Simulation summary

| Compound | Space group | System | Method | Remark | Result |
|---|---|---|---|---|---|
| LaMnFeGe2 | I-4m2 | +4.5% uniaxial strain along [110], other dimensions held | RPBE | - | density of states within about 0.2 eV of the Fermi level 1.077 states/eV per atom; spin polarisation near the Fermi level -10.68 %; largest spin moment on one atom 2.834 μB |
| Au3Ag2Cu2Al2 | P3m1 | P = 4.5 GPa | DFT-LDA | - | density of states within about 0.2 eV of the Fermi level 0.269 states/eV per atom |
| RhCo | P-6m2 | - | GGA-PBE | doubtful | density of states within about 0.2 eV of the Fermi level 1.133 states/eV per atom; resistivity times mean free path, ρλ (along c) 5.782 10⁻¹⁶ Ω m² |
| MoIr | R-3m | (0001) in-plane biaxial strain of +3% | r²SCAN | - | density of states within about 0.2 eV of the Fermi level 0.793 states/eV per atom; mean Fermi velocity 6.331 10⁵ m/s; energy relative to the unstrained cell 51.75 meV/atom; mean in-plane stress, positive in tension 17.68 GPa |